DFT results

| Compound | System | Functional | Remark | Activation energy E_a (reference: reactants adsorbed separately) [eV] |
|---|---|---|---|---|
| the reaction IrCp(CO)2* + O* → Ir(cyclo[CCHCHCHCH])(CO)2* + OH* on Ir(100) | - | rev-vdW-DF2 | this method missed its lab check; an adsorbate's ring lies on the surface, and has nearly left its metal | 1.40 |
| Al(N(CH3)2)3(a) + ZrCl4(a) → Al(N(CH3)2)3Cl(a) + ZrCl3(a) on Al-terminated D023-ZrAl3 (110) | - | optB88-vdW//rev-vdW-DF2 | the same calculation in rev-vdW-DF2 missed its lab check | 1.35 |
| reaction MoH2Cp2* + H* → MoHCp2* + H2* on Mo(111) | - | RPBE//rev-vdW-DF2 | an adsorbate's ring lies on the surface, and has nearly left its metal; the barrier may be far too high, as the path may not begin at the reactant's lowest pose | 2.66 |
| reaction Ru(CH2CHCH2)2(cod)* + O* → Ru(cyclo[CCH2CH2CHCHCH2CH2CH])(CH2CHCH2)2* + OH* on Ru(0001) precovered with 7.5 O per nm² | 1.59 nm² cell, cod: 1,5-cyclooctadiene | r2SCAN+rVV10//rev-vdW-DF2 | the same calculation in rev-vdW-DF2 missed its lab check on clean surfaces' barriers; the barrier may be too high, as the path starts above the reactants' lowest state | 1.91 |
| the reaction cyclo[C(CH3)(O)CHCCHCH]* + O* → cyclo[C(CH3)(O)CHCCCH]* + OH* on Rh(100) | - | RPBE//rev-vdW-DF2 | - | 1.20 |